{"formula": "AlGaHgSe2Te2", "sg": "C2", "xc": "HISS", "remark": "doubtful: it includes the strain energy of another functional's geometry", "mixing enthalpy with respect to I-4 HgGaAlTe4 and I-4 HgGaAlSe4 [meV per atom]": 9.868}